With SOGGA, we obtain for Hg3Al3S3IBr2 (space group P31m) an energy of formation of -0.68 eV/atom. Calculations on Sc3PtZn3Si2 (space group P-62m) with r²SCAN yield a lattice constant a of 6.571 Å, a lattice constant c of 4.045 Å, a density of 6.392 g/cm³ and a mean distance to the nearest neighbour of 2.602 Å.